Computed values

## 4H-SiC grown at T = 1400 °C with anion share 1 and doped with Al to 10^18 cm^-3
r2SCAN results
log10 of the p-type carrier density in 1/cm³: 17.45
dopant supersaturation: -1.10 eV